DFT results

When the product-side complex on the gas-phase ligand-exchange pathway from Al(CH3)2Cl + SiH2Cl2 to Al(CH3)Cl2 + SiH2ClCH3 (singlet) is calculated with ωB97X-D3(BJ), the r(Si–C) for the bond made in the reaction is 1.84 angstrom and the Mayer bond index of the Si-C bond that the reaction creates is 1.17.
When V_Hf in monoclinic hafnium oxide in P21/c, no. 14 (charge -1, spin 1/2, about C1 symmetry, nucleus: Hf with 7 O at 2.04 to 2.36 Å, 3.3 Å from the atom with the most spin) is calculated with PBEsol on HSE06 geometries (remark: the state is in doubt), the spin-up minus spin-down electron count in the atom's Voronoi cell is -0.001 electrons.
We ran r2SCAN+rVV10 on the reaction O-[C6H15Si]* + HfCl4 → O-HfCl3* + [C6H15Si]Cl at a full inhibitor layer of butyl(dimethylamino)dimethylsilane (bound by SiMe2(nBu)(NMe2) + H* → SiC6H15* + C2H7N; 2.1 per nm²), less one molecule per cell, on amorphous SiO2 with 4.1 OH per nm² (1.45 nm² cell) (remark: one patch of a glass that a learned potential made; the slab has a lower form) and found that its transition-state Si–Cl distance (reacting atoms) is 2.53 angstrom, its transition-state Hf–O distance (reacting atoms) is 2.24 angstrom, its transition-state Si–O distance (reacting atoms) is 2.13 angstrom and its transition-state Hf–Cl distance (reacting atoms) is 2.44 angstrom.
When HCN* on Ni(111) is calculated with detailed balance with unit sticking on optB88-vdW//rev-vdW-DF2 (remark: the same calculation in rev-vdW-DF2 missed its lab check on binding energies), the log10 k_des (s⁻¹) at 200 °C is 0.7, the log10 k_des (s⁻¹) at 300 °C is 3.5 and the log10 k_des (s⁻¹) at 400 °C is 5.4.
When one He atom in Zr2Al2O7 (amorphous) (at one cell's bottleneck, in a ring of 1 Al, 3 Zr and 4 O atoms, centred 1.63 Å from the nearest atom of the undisturbed glass, closest contact He to O 1.90 Å, at the transition state) is calculated with r2SCAN+rVV10 (remark: a learned potential made the glass), the net atomic charge on He (Bader) is -0.05 e, the maximum host-atom displacement is 0.33 angstrom and the energy cost of deforming the glass is 0.53 eV.
When the reaction CCO* → C2* + O* on Ru(0001) precovered with 13.8 O per nm² (1.02 nm² cell) is calculated with RPBE//rev-vdW-DF2, the activation energy from the adsorbed reactant is 4.87 eV, the reverse barrier height, Eb,rev, from products at infinite separation on the surface is 0.68 eV and the ETS(covered) − ETS(clean), both relative to the gas phase is 4.56 eV.
We ran r²SCAN on hydrogen interstitial in melt-quenched amorphous InGaZnO4 (270 K/ps) (charge +1, as a hydroxyl whose O is bonded to Ga at 1.88 Å, In at 2.24 Å, Zn at 2.25 Å, with the next O 1.74 Å from H) (remark: a learned potential made the glass; this method's wavenumbers just missed their lab check) and found that its harmonic wavenumber of the O–H stretching mode is 3052 1/cm, its oxygen–hydrogen bond length is 1.001 angstrom and its Bader atomic charge of H is 0.63 e.
When P(NCO)3 → P(NCO)2 + NCO (gas phase) is calculated with ωB97M-V//ωB97X-D3(BJ) (remark: not checked against measurements), the bond dissociation energy D_0 is 3.65 eV.
We ran rev-vdW-DF2 on the reaction CH2CHC(O)CHCCC* + O* → CH2CC(O)CHCCC* + OH* on Ir(211) (remark: this method missed its lab check; the barrier may be far too high, as the path may not begin at the reactant's lowest pose) and found that its transition-state energy relative to the separately adsorbed reactants is 2.24 eV.
We ran r2SCAN on r2SCAN+rVV10 geometries on a surface O atom (bonded to H, and to Si of the adsorbate; donating an H bond to O; 0.4 Å above the adsorbate-free surface's top heavy atom) beside reacted Si2H6 (split into SiH3 (on Si) and H4OSi (with OH from the slab, with no bond to the surface)) on Si(100)-(2×1):H,OH with one of each on every dimer and all OH along the same edge of the row (coverage 0.85 per nm²) (remark: other products may be lower) and found that its ground-state QTAIM charge of O is -1.53 e and its atoms-in-molecules (AIM) charge on O with the core vacancy present and its charge counted is -0.94 e.
When an O atom (bonded to 1 In, 1 Ga and 1 Zn; 3.72 Å from the defect) at an O vacancy holding one H (charge -1; as H on metal; the missing O was bonded to 1 Ga and 2 Zn; nearest metals Zn at 1.6 Å, Zn at 1.7 Å, Zn at 2.1 Å, Zn at 2.2 Å and Zn at 3.3 Å) in amorphous 1:1:4 indium-gallium-zinc oxide is calculated with r²SCAN (remark: such values missed their lab check; a learned potential made the glass; it may ionize in a larger cell; metals trap two of the electrons, and in HSE06 such forms are almost never as stable as charge +1; includes a lasting rearrangement of the glass), the nuclear quadrupole coupling constant C_Q of ¹⁷O is 4.91 MHz and the quadrupolar asymmetry parameter ηQ is 0.33.
We ran r²SCAN on polar orthorhombic (Pca21) Hf0.5Zr0.5O2 with Sc on 6.25% of the cation sites and compensating vacancies on 1.56% of the O sites ((001) film at +3% biaxial strain, one quasi-random Hf15Zr15Sc2O63 cell, single domain, axis 1 the long one and 3 along the polarization as counted from fluorite) (remark: not checked against measurements) and found that its C11 is 98 GPa, its C22 is 326 GPa, its C33 is 328 GPa, its C23 is 90 GPa, its C13 is 20 GPa and its C12 is 3 GPa.
When W on Si's site in CoSi2 in Fm-3m is calculated with r²SCAN (remark: not checked against measurements), the defect formation energy of dissolved W, chemical potentials fixed by bulk W and bulk Si is 0.97 eV.
We ran LAK on interstitial N in a stack of amorphous Al2O3 sandwiched between TiN(001) electrodes (1.7 Å from the electrode's outer plane at interface 1, 8.6×10¹³ per cm²) (remark: one site in one model) and found that its number of electrons transferred from the defect to the electrode (Bader) is -1.62 and its atoms-in-molecules (AIM) net charge on the nitrogen atom is -1.88 e.
When H_i defect in amorphous In-Ga-Zn oxide, cation ratio In:Ga:Zn = 5:1:3 (168-atom sample no. 1) is calculated with DD-PBE0 (remark: a learned potential made the glass; the activation energy is too high, to judge by measurements), the percolation barrier for migration, referenced to the deepest site, charge +1 is 1.34 eV.
When lone vanadium adatom on suspended monolayer graphene with a single C vacancy whose 3 bordering atoms are all nitrogen substitutionals is calculated with r2SCAN+rVV10 (remark: not checked against measurements; leaving the opening costs more), the barrier to cross the sheet from its landing position is 2.70 eV.
We ran r²SCAN on a Zn atom (bonded to 4 O; to 5 O without the defect; 3.93 Å from the defect) at an O vacancy holding one H (charge -1; as H on metal; the missing O was bonded to 1 In and 3 Zn; nearest metals In at 1.4 Å, Zn at 1.8 Å, Zn at 2.1 Å, Zn at 2.7 Å and Zn at 3.3 Å) in amorphous In-Zn oxide (In:Zn = 1:3) (remark: such values missed their lab check; a learned potential made the glass; it may ionize in a larger cell; metals trap two of the electrons, and in HSE06 such forms are almost never as stable as charge +1; the sign means little, as η is near 1) and found that its ⁶⁷Zn NMR quadrupolar coupling parameter C_Q is -16.9 MHz and its quadrupolar asymmetry parameter ηQ is 0.91.
We ran LAK on r2SCAN geometries on a Ga atom (bonded to 5 O; 3.53 Å from the defect) at an O vacancy holding one H (charge +1; as H on metal; the missing O was bonded to 2 In and 2 Ga; nearest metals In at 2.0 Å, Ga at 2.3 Å, In at 2.3 Å, Ga at 2.4 Å and In at 2.9 Å) in amorphous 3:2:1 indium-gallium-zinc oxide (remark: such values missed their lab check; a learned potential made the glass) and found that its ⁷¹Ga NMR quadrupolar coupling parameter C_Q is 20.0 MHz.
We ran HSE06 on r2SCAN+rVV10 geometries on a free-standing (110) film of 6 cation layers cut from tetragonal (P42/nmc) Hf0.5Zr0.5O2 (indexed on a 3.6 × 3.6 × 5.2 Å cell, Hf and Zr in alternate planes, with 1 × (O added as a peroxide) on each face per 26 Å² cell) (remark: not checked against measurements; it may have no barrier to the lower form; only metastable; the k-mesh can miss a band edge) and found that its ionisation potential referenced to the higher of the two faces' vacuum levels is 8.19 eV, its lower of the two faces' vacuum levels minus the valence band edge energy is 8.11 eV, its E_vac − E_CBM at the surface with the higher vacuum level is 2.98 eV, its electron affinity of the surface with the lower vacuum level is 2.89 eV and its calculated energy gap (counting any surface states) is 5.2 eV.
When Si_Al in corundum (alumina) (charge -1, no free-carrier scattering, 1e20 defects/cm³, averaged over directions) is calculated with PBEsol (partly with r2SCAN force constants) + T-matrix and Boltzmann transport (remark: the same calculation in r2SCAN missed its lab check on dopants that give free carriers; the defect's scattering is probably a little low; rough, as a distortion around the defect is nearly unstable), the loss of lattice thermal conductivity (LTC) at 300 K is 37 % and the increase in inverse thermal conductivity at 300 K is 16 m K/kW.
We ran HSE on the Lu-Pb compound LuPb3 in Pm-3m, no. 221 (r2SCAN structure) and found that its product of bulk resistivity and electron mean free path, ρ₀λ, for constant mean free path is 9.81 ×10⁻¹⁶ Ω m².
We ran r2SCAN+rVV10 on the reaction MoCl5 → MoCl4* + Cl* at a full inhibitor layer of acetylacetone (enol) (bound by Hacac → C5H7O2* + ½ H2; 3.4 per nm²), less one molecule per cell, on bare TiN(100) slab (1.78 nm² cell) (remark: an unconfirmed saddle) and found that its transition-state Mo–Cl distance (reacting atoms) is 2.47 angstrom, its transition-state Mo–Ti distance (reacting atoms) is 3.41 angstrom and its transition-state Cl–Ti distance (reacting atoms) is 4.30 angstrom.
When an isolated pair of neutral S and Ta atoms (lowest electronic state found, positive if the Ta end is positive) is calculated with scalar-relativistic r2SCAN, the permanent dipole moment (PDM) at R = 1.2 Å is -1.12 D, the permanent dipole moment (PDM) at R = 1.3 Å is -0.54 D, the permanent dipole moment (PDM) at R = 1.4 Å is 0.36 D, the permanent dipole moment (PDM) at R = 1.5 Å is 0.95 D, the permanent dipole moment (PDM) at R = 1.6 Å is 1.40 D and the permanent dipole moment (PDM) at R = 1.8 Å is 2.18 D.
We ran rev-vdW-DF2 on Al(CH3) overlayer on Mo(111) (1.2 nm² cell) and found that its Bader net charge per adsorbed species (mean) at 10.0/nm² is 0.39 e, its work function at an adsorbate density of 10.8 nm⁻² is 3.96 eV and its Bader net charge per adsorbed species (mean) at 10.8/nm² is 0.42 e.